{"compound": "Si–N bond-breaking reaction between HF₂⁻ and a cluster mimicking silicon nitride (Si(NH₂)₃-NHSiH₃) under aqueous conditions", "system": "plus 3 explicit H2O, etchant conc. 1 M, proceeding associatively", "method": "DLPNO-CCSD(T)/CBS//B3LYP-D4 plus ωB97M-V/SMD solvation", "remark": "this method missed its lab check", "Gibbs energy of the fourth transition state relative to the separated reactants (Si-N breaks, 25 °C) [kJ/mol]": 17.8, "Gibbs energy of the product complex relative to the separated reactants (25 °C) [kJ/mol]": -30.0}
{"compound": "bare Mo(110)", "system": "reaction Mo(CO)6 → Mo(CO)5* + CO* at a full inhibitor layer of butanethiol (bound by BuSH → C4H9S* + ½ H2; 5.9 per nm²), less one molecule per cell,, 1.54 nm² cell, gas at 10 Pa", "method": "transition-state theory on optB88-vdW//r²SCAN+rVV10", "remark": "not checked against measurements; a higher saddle may lie on the way; from a constrained structure, not a true saddle; the inhibitors move aside, over an unknown barrier; the product can fall back, so it assumes a further step that takes 1 s; with estimated vibrations", "log10 of the net rate per site in s⁻¹, ignoring competing reactions (150 °C)": 0.2, "log10 of the net rate per site in s⁻¹, ignoring competing reactions (250 °C)": -2.8, "log10 of the net rate per site in s⁻¹, ignoring competing reactions (350 °C)": -4.8}
{"compound": "bond scission in CH₃C(C)CHCC* to give CH₃C(C)CHC* and a carbon adatom on Ru(0001) with a pre-existing oxygen adlayer of 11.8 atoms per nm²", "system": "simulation cell of 1.02 nm² in the surface plane", "method": "RPBE//rev-vdW-DF2", "activation barrier from the adsorbed reactant [eV]": 1.86, "reverse activation barrier from the separately adsorbed products [eV]": 1.25, "energy of the transition state less that on the clean surface, both relative to the gas [eV]": 3.30}
{"compound": "attack of H₂SO₄(aq) that breaks the Si–N bond of Si(OH)₃-NHSiH₃ (a cluster representing silicon nitride)", "system": "3 additional explicit water molecules, 1 M preassociated etchant, associative pathway", "method": "PBE0-D3(BJ)/SMD//B3LYP-D4", "remark": "this method missed its lab check; the change with temperature is unreliable; ωB97M-V's Si-N barriers are far below those from measured etch rates", "log10 of the Eyring rate per bond in s⁻¹ (80 °C, 1 mol/L of preassociated etchant)": 6.8, "log10 of the Eyring rate per bond in s⁻¹ (160 °C, 1 mol/L of preassociated etchant)": 5.9}